Q: What does optB88-vdW give for a neutral As self-interstitial in Ga₂Al₆As₅Sb₃ in Cm (48-atom cell, from the pure elements) (remark: doubtful: it includes the strain energy of another functional's geometry)?
A: The E_form is 3.1 eV.

Q: What does PET-MAD-S 1.6 (machine-learned potential) give for a neutral Pb vacancy in PbSnS2 in P3m1 (36-atom cell, from the pure elements) (remark: doubtful: it includes the strain energy of another functional's geometry)?
A: The E_form is 1.5 eV.

Task: estimate the r2SCAN result for a neutral Nb vacancy (site 4 of 5) in Nb₁₄WFe in P4/mmm (32-atom cell, from the pure elements).
Answer: E_form 2.5 eV

Task: estimate the PBEsol result for a neutral Si vacancy (site 13 of 13) in Sn₃Si₁₃ in Cm (48-atom cell, Sn-rich).
Answer: E_form 3.0 eV

Task: estimate the MACE-MPA-0 (machine-learned potential) result for a neutral Pt vacancy (10-fold site) in LaPt₄Zn₆ in P6̄m2 (33-atom cell, from the pure elements).
Answer: E_form 1.8 eV

Q: What does PBEsol give for the neutral O interstitial in Hf₅Ti₅Ge₆ in Amm2 (32-atom cell, from the pure elements)?
A: The E_form is -5.5 eV.

Task: estimate the LDA result for a neutral Br vacancy in Li2PdBr6 in P-31m (27-atom cell, from the pure elements) (remark: doubtful: it includes the strain energy of another functional's geometry).
Answer: E_form 1.5 eV

Task: estimate the LDA result for a neutral Ga vacancy (site 5 of 5) in InGa5As5Sb in Pm (24-atom cell, from the pure elements) (remark: doubtful: it includes the strain energy of another functional's geometry).
Answer: E_form 2.3 eV

Task: estimate the r2SCAN result for a neutral Te vacancy in BaSrTe2 in R-3m (28-atom cell, from the pure elements) (remark: doubtful).
Answer: E_form 4.6 eV

Task: estimate the HSE06 result for a neutral In vacancy (next to 4 In and 8 Ti) in Ti₅In₃ in Cmmm (32-atom cell, In-rich) (remark: doubtful: it includes the strain energy of another functional's geometry).
Answer: E_form 2.2 eV

Q: What does PBEsol give for a neutral Al vacancy in CaPt₂AlGe in P4/nmm (30-atom cell, from the pure elements)?
A: The E_form is 2.5 eV.

Task: estimate the r2SCAN result for a neutral Ag vacancy in SrAg₂RhF₈ in P2/m (36-atom cell, from the pure elements) (remark: doubtful).
Answer: E_form 1.4 eV

Task: estimate the SCAN+rVV10 result for neutral Se on the Nb site in LiAg₂NbSe₄ in P4̄2m (32-atom cell, from the pure elements) (remark: doubtful: it includes the strain energy of another functional's geometry).
Answer: E_form 5.6 eV

Q: What does PET-OMat-S (machine-learned potential) give for a neutral V vacancy in TiVInC in P-3m1 (32-atom cell, from the pure elements)?
A: The E_form is 3.1 eV.

Q: What does HSE06 give for a neutral Te vacancy (site 1 of 2) in Ba₂GeO₂Te₂ in P2₁/m (28-atom cell, from the pure elements) (remark: doubtful: it includes the strain energy of another functional's geometry)?
A: The E_form is 1.4 eV.

Task: estimate the SevenNet-l3i5 (machine-learned potential) result for a neutral As vacancy (site 3 of 4) in InAl5P2As4 in Pm (24-atom cell, from the pure elements).
Answer: E_form 2.8 eV

Task: estimate the r2SCAN result for a neutral Ga vacancy in Ba₂PtGa in R3m (28-atom cell, from the pure elements).
Answer: E_form 1.0 eV

Task: estimate the r2SCAN result for a neutral V vacancy (14-fold site) in V5B2Ge in I4/mcm (32-atom cell, from the pure elements).
Answer: E_form 3.5 eV

Task: estimate the MACE-MPA-0 (machine-learned potential) result for a neutral Pd vacancy (15-fold site) in Pd₅Al₃ in P6₃/mcm (32-atom cell, Al-rich).
Answer: E_form 0.5 eV

Task: estimate the r2SCAN result for a neutral B vacancy in K3BP2 in C2/c (24-atom cell, from the pure elements).
Answer: E_form 1.3 eV

Q: What does vdW-DF2 give for neutral Cu on the Sc site in YSc₂Cu in Cmcm (32-atom cell, from the pure elements) (remark: doubtful: it includes the strain energy of another functional's geometry)?
A: The E_form is 0.1 eV.

Task: estimate the vdW-DF2 result for a neutral Se interstitial in Mg2Cd2SeTe3 in R3m (32-atom cell, from the pure elements) (remark: doubtful: it includes the strain energy of another functional's geometry).
Answer: E_form 2.1 eV

Q: What does PBEsol give for neutral P on the Ga site in GaAlP₂ in P2₁/m (32-atom cell, from the pure elements)?
A: The E_form is 1.7 eV.

Q: What does PET-OMat-S (machine-learned potential) give for the neutral C interstitial in AgIn₄ in I4/mmm (25-atom cell, Ag-rich)?
A: The E_form is 2.8 eV.